DFT results

Calculations on n-type carriers in ZnMg3O4 (P4/mmm, no. 123) with HSE06+SOC yield a Seebeck coefficient at 300 K (doping 1e+18 per cm³) of -355 μV/K, a Seebeck coefficient at 300 K (doping 1e+19 per cm³) of -170 μV/K and a Seebeck coefficient at 300 K (doping 1e+20 per cm³) of -48 μV/K.
Calculations on n-type carriers in Au2BaF8 (I-4, no. 82) with r²SCAN+SOC (remark: The electrons are so heavy that they may hop rather than move in bands, which the calculation assumes) yield a Seebeck coefficient at 300 K (doping 1e+18 per cm³) of -753 μV/K, a Seebeck coefficient at 300 K (doping 1e+19 per cm³) of -555 μV/K, a Seebeck coefficient at 300 K (doping 1e+20 per cm³) of -357 μV/K and a Seebeck coefficient at 300 K (doping 1e+21 per cm³) of -162 μV/K.
Calculations on n-type carriers in SnBa2Te2S2 (P21/m, no. 11) with HSE06+SOC yield a Seebeck coefficient at 300 K (doping 1e+18 per cm³) of -413 μV/K, a Seebeck coefficient at 300 K (doping 1e+19 per cm³) of -222 μV/K, a Seebeck coefficient at 300 K (doping 1e+20 per cm³) of -78 μV/K and a Seebeck coefficient at 300 K (doping 1e+21 per cm³) of -32 μV/K.
With r²SCAN+SOC, we obtain for n-type carriers in black As (remark: The undoped crystal's own electrons and holes change the coefficient by 10 μV/K or more up to 10¹⁸ per cm³ at 300 K, up to 10¹⁹ at 600 K and up to 10²⁰ at 900 K, and the second set's often at heavier doping and lower temperature too. Those values hang on the gap, and on giving electrons and holes the same relaxation time. r2SCAN usually makes a gap too narrow. HSE06 gives these bands a gap of 0.28 eV) a Seebeck coefficient at 300 K (doping 1e+18 per cm³) of -88 μV/K, a Seebeck coefficient at 300 K (doping 1e+19 per cm³) of -130 μV/K and a Seebeck coefficient at 300 K (doping 1e+20 per cm³) of -56 μV/K.
With HSE06+SOC, we obtain for n-type carriers in SnCa3Te4 (P4/mmm, no. 123) a Seebeck coefficient at 300 K (doping 1e+18 per cm³) of -382 μV/K, a Seebeck coefficient at 300 K (doping 1e+19 per cm³) of -194 μV/K and a Seebeck coefficient at 300 K (doping 1e+20 per cm³) of -66 μV/K.
Calculations on hole carriers in Ta2Ca4O9 (P-3c1, no. 165) with r²SCAN+SOC (remark: The holes are so heavy that they may hop rather than move in bands, which the calculation assumes) yield a Seebeck coefficient at 300 K (doping 1e+18 per cm³) of 817 μV/K, a Seebeck coefficient at 300 K (doping 1e+19 per cm³) of 619 μV/K, a Seebeck coefficient at 300 K (doping 1e+20 per cm³) of 420 μV/K and a Seebeck coefficient at 300 K (doping 1e+21 per cm³) of 219 μV/K.
Calculations on hole carriers in HfPbS3 (Pnma, no. 62) with r²SCAN+SOC yield a Seebeck coefficient at 300 K (doping 1e+18 per cm³) of 556 μV/K, a Seebeck coefficient at 300 K (doping 1e+19 per cm³) of 360 μV/K, a Seebeck coefficient at 300 K (doping 1e+20 per cm³) of 181 μV/K and a Seebeck coefficient at 300 K (doping 1e+21 per cm³) of 43 μV/K.
Calculations on electrons in Ag3TiF7 (R3m) with r²SCAN+SOC yield a Seebeck coefficient at 300 K (doping 1e+18 per cm³) of -449 μV/K, a Seebeck coefficient at 300 K (doping 1e+19 per cm³) of -255 μV/K, a Seebeck coefficient at 300 K (doping 1e+20 per cm³) of -94 μV/K and a Seebeck coefficient at 300 K (doping 1e+21 per cm³) of -20 μV/K.
Calculations on n-type carriers in HfP2 (Pnma, no. 62) with r²SCAN+SOC (remark: The undoped crystal's own electrons and holes change the coefficient by 10 μV/K or more up to 10²¹ per cm³ at 300 K, up to 10²¹ at 600 K and up to 10²¹ at 900 K, and the second set's often at heavier doping and lower temperature too. Those values hang on the overlap, and on giving electrons and holes the same relaxation time. r2SCAN can close a real gap. HSE06 gives these bands no gap) yield a Seebeck coefficient at 300 K (doping 1e+18 per cm³) of 0 μV/K, a Seebeck coefficient at 300 K (doping 1e+19 per cm³) of 0 μV/K, a Seebeck coefficient at 300 K (doping 1e+20 per cm³) of 0 μV/K and a Seebeck coefficient at 300 K (doping 1e+21 per cm³) of -8 μV/K.
With HSE06+SOC, we obtain for electrons in ScInSnF6 (P3m1) a Seebeck coefficient at 300 K (doping 1e+18 per cm³) of -472 μV/K, a Seebeck coefficient at 300 K (doping 1e+19 per cm³) of -278 μV/K, a Seebeck coefficient at 300 K (doping 1e+20 per cm³) of -115 μV/K and a Seebeck coefficient at 300 K (doping 1e+21 per cm³) of -63 μV/K.
Calculations on n-type carriers in NbCuN2 (R-3m, no. 166) with HSE06+SOC yield a Seebeck coefficient at 300 K (doping 1e+18 per cm³) of -500 μV/K, a Seebeck coefficient at 300 K (doping 1e+19 per cm³) of -304 μV/K, a Seebeck coefficient at 300 K (doping 1e+20 per cm³) of -133 μV/K and a Seebeck coefficient at 300 K (doping 1e+21 per cm³) of -49 μV/K.
With HSE06+SOC, we obtain for hole carriers in In5AgTe8 (P-42m, no. 111) a Seebeck coefficient at 300 K (doping 1e+18 per cm³) of 366 μV/K, a Seebeck coefficient at 300 K (doping 1e+19 per cm³) of 197 μV/K, a Seebeck coefficient at 300 K (doping 1e+20 per cm³) of 120 μV/K and a Seebeck coefficient at 300 K (doping 1e+21 per cm³) of 70 μV/K.
With HSE06+SOC, we obtain for n-type carriers in Ag3SbSe4 (I-42m, no. 121) a Seebeck coefficient at 300 K (doping 1e+18 per cm³) of -182 μV/K, a Seebeck coefficient at 300 K (doping 1e+19 per cm³) of -63 μV/K and a Seebeck coefficient at 300 K (doping 1e+20 per cm³) of -40 μV/K.
With r²SCAN+SOC, we obtain for hole carriers in Ruddlesden-Popper ZrBa2S4 (remark: The undoped crystal's own electrons and holes change the coefficient by 10 μV/K or more up to 10¹⁹ per cm³ at 900 K, and the second set's often at heavier doping and lower temperature too. Those values, of which some even have their sign reversed, hang on the gap, and on giving electrons and holes the same relaxation time. r2SCAN usually makes a gap too narrow. HSE06 gives these bands a gap of 1.35 eV) a Seebeck coefficient at 300 K (doping 1e+18 per cm³) of 593 μV/K, a Seebeck coefficient at 300 K (doping 1e+19 per cm³) of 396 μV/K, a Seebeck coefficient at 300 K (doping 1e+20 per cm³) of 209 μV/K and a Seebeck coefficient at 300 K (doping 1e+21 per cm³) of 88 μV/K.
With r²SCAN+SOC, we obtain for electrons in AgAsO3 (R-3) (remark: The undoped crystal's own electrons and holes change the coefficient by 10 μV/K or more up to 10¹⁸ per cm³ at 900 K, and the second set's often at heavier doping and lower temperature too. Those values hang on the gap, and on giving electrons and holes the same relaxation time. r2SCAN usually makes a gap too narrow. HSE06 gives these bands a gap of 2.17 eV) a Seebeck coefficient at 300 K (doping 1e+18 per cm³) of -332 μV/K, a Seebeck coefficient at 300 K (doping 1e+19 per cm³) of -151 μV/K and a Seebeck coefficient at 300 K (doping 1e+20 per cm³) of -41 μV/K.
Calculations on n-type carriers in Sn2RbBr5 (I4/mcm, no. 140) with r²SCAN+SOC yield a Seebeck coefficient at 300 K (doping 1e+18 per cm³) of -486 μV/K, a Seebeck coefficient at 300 K (doping 1e+19 per cm³) of -288 μV/K, a Seebeck coefficient at 300 K (doping 1e+20 per cm³) of -100 μV/K and a Seebeck coefficient at 300 K (doping 1e+21 per cm³) of -42 μV/K.
With r²SCAN+SOC, we obtain for hole carriers in AlGa2InO6 (C2/c, no. 15) a Seebeck coefficient at 300 K (doping 1e+18 per cm³) of 702 μV/K, a Seebeck coefficient at 300 K (doping 1e+19 per cm³) of 504 μV/K, a Seebeck coefficient at 300 K (doping 1e+20 per cm³) of 306 μV/K and a Seebeck coefficient at 300 K (doping 1e+21 per cm³) of 118 μV/K.
Calculations on n-type carriers in 2H-InAs with HSE06+SOC yield a Seebeck coefficient at 300 K (doping 1e+18 per cm³) of -95 μV/K and a Seebeck coefficient at 300 K (doping 1e+19 per cm³) of -32 μV/K.
With HSE06+SOC, we obtain for holes in HgCd2SeS2 (Cmc21) a Seebeck coefficient at 300 K (doping 1e+18 per cm³) of 523 μV/K, a Seebeck coefficient at 300 K (doping 1e+19 per cm³) of 328 μV/K, a Seebeck coefficient at 300 K (doping 1e+20 per cm³) of 152 μV/K and a Seebeck coefficient at 300 K (doping 1e+21 per cm³) of 58 μV/K.
With r²SCAN+SOC, we obtain for holes in MgZn2As2 (P-3m1) (remark: The undoped crystal's own electrons and holes change the coefficient by 10 μV/K or more up to 10¹⁹ per cm³ at 600 K and up to 10²⁰ at 900 K, and the second set's often at heavier doping and lower temperature too. Those values, of which some even have their sign reversed, hang on the gap, and on giving electrons and holes the same relaxation time. r2SCAN usually makes a gap too narrow. HSE06 gives these bands a gap of 0.58 eV) a Seebeck coefficient at 300 K (doping 1e+18 per cm³) of 467 μV/K, a Seebeck coefficient at 300 K (doping 1e+19 per cm³) of 281 μV/K, a Seebeck coefficient at 300 K (doping 1e+20 per cm³) of 124 μV/K and a Seebeck coefficient at 300 K (doping 1e+21 per cm³) of 44 μV/K.
With HSE06+SOC, we obtain for n-type carriers in rhombohedral USrO4 (remark: The electrons are so heavy that they may hop rather than move in bands, which the calculation assumes) a Seebeck coefficient at 300 K (doping 1e+18 per cm³) of -812 μV/K, a Seebeck coefficient at 300 K (doping 1e+19 per cm³) of -614 μV/K, a Seebeck coefficient at 300 K (doping 1e+20 per cm³) of -416 μV/K and a Seebeck coefficient at 300 K (doping 1e+21 per cm³) of -219 μV/K.
With HSE06+SOC, we obtain for electrons in BaMg2Ti2O7 (Imm2) a Seebeck coefficient at 300 K (doping 1e+18 per cm³) of -645 μV/K, a Seebeck coefficient at 300 K (doping 1e+19 per cm³) of -447 μV/K, a Seebeck coefficient at 300 K (doping 1e+20 per cm³) of -255 μV/K and a Seebeck coefficient at 300 K (doping 1e+21 per cm³) of -96 μV/K.
With HSE06+SOC, we obtain for hole carriers in TiSr2O4 (P21/c, no. 14) (remark: The holes are so heavy that they may hop rather than move in bands, which the calculation assumes) a Seebeck coefficient at 300 K (doping 1e+18 per cm³) of 703 μV/K, a Seebeck coefficient at 300 K (doping 1e+19 per cm³) of 505 μV/K, a Seebeck coefficient at 300 K (doping 1e+20 per cm³) of 309 μV/K and a Seebeck coefficient at 300 K (doping 1e+21 per cm³) of 128 μV/K.
Calculations on electrons in CaMoO4 (C2/m) with HSE06+SOC yield a Seebeck coefficient at 300 K (doping 1e+18 per cm³) of -597 μV/K, a Seebeck coefficient at 300 K (doping 1e+19 per cm³) of -399 μV/K, a Seebeck coefficient at 300 K (doping 1e+20 per cm³) of -208 μV/K and a Seebeck coefficient at 300 K (doping 1e+21 per cm³) of -55 μV/K.